{"compound": "cubic SnZnRhIr", "space_group": "F-43m", "method": "MACE-MPA-0 (machine-learned potential)", "Voigt–Reuss–Hill shear modulus [GPa]": 40.65, "VRH Young's modulus [GPa]": 113.5, "c11 [GPa]": 196.2, "c12 [GPa]": 173.4, "c44 [GPa]": 87.96, "Hill-averaged Poisson ratio": 0.396}